DFT results

InGaZnO4 [P2/m], Zn on Ga's site next to a vacancy of O, Ga and Zn ordered in rows, charge +1, on the O site with 2 Ga at 1.88 to 2.15 Å and 2 Zn at 1.97 Å, atom: Zn with 4 O at 1.94 to 2.08 Å, part of the defect by r2SCAN ΔSCF (remark: such values missed their lab check, which had only other elements) -> Zn 2p core-level shift (CLS) referenced to the ideal bulk crystal 0.79 eV, Zn 2p initial-state CLS vs. defect-free bulk 1.00 eV, final-state contribution to the Zn 2p core-level shift relative to the perfect crystal -0.21 eV